* a-InGaZnO4, O atom (bonded to 2 In, 1 Ga and 1 Zn; 3.70 Å from the defect) at interstitial H (charge -1; as H on metal; nearest metals Zn at 1.7 Å, Zn at 1.8 Å, In at 2.2 Å, Zn at 2.5 Å and In at 3.2 Å): r2SCAN (remark: such values missed their lab check; a learned potential made the glass; usually not the lowest form at this charge) nuclear quadrupole coupling constant C_Q of ¹⁷O -2.74 MHz, EFG asymmetry parameter η 0.81
* a-InZnO (In:Zn = 1:1), O atom (bonded to 3 In and 1 Zn; 3.37 Å from the defect) at an O vacancy holding one H (charge +1; as H on metal; the missing O was bonded to 4 In; nearest metals In at 2.1 Å, In at 2.2 Å, In at 2.8 Å, Zn at 3.2 Å and In at 3.2 Å): HSE06 on r2SCAN geometries (remark: such values missed their lab check; a learned potential made the glass; includes a lasting rearrangement of the glass) nuclear quadrupole coupling constant C_Q of ¹⁷O -2.55 MHz